Computed values

Crystal  Case  Functional  Remark  Mean nearest-neighbor cation–anion distance in cation layer 1 from the polarization's positive face [Å]  Mean nearest-neighbor cation–anion distance in cation layer 2 from the polarization's positive face [Å]  Mean nearest-neighbor cation–anion distance in cation layer 3 from the polarization's positive face [Å]  Mean nearest-neighbor cation–anion distance in cation layer 4 from the polarization's positive face [Å]  Mean nearest-neighbor cation–anion distance in cation layer 5 from the polarization's positive face [Å]  Mean nearest-neighbor cation–anion distance in cation layer 6 from the polarization's positive face [Å]
polar o-phase (Pca21) HfO₂ (011) film with 8 layers of metal ions and vacuum on both sides  P ∥ c, 3 HCl(ads) per face, 37 Å² cell  r2SCAN+rVV10  not checked against measurements; it may have no barrier to the lower form; only metastable  2.199  2.148  2.121  2.116  2.117  2.122